orthorhombic CoSn2O5 [Cmcm] by r²SCAN+U → mean atomic volume 13.1 A^3/atom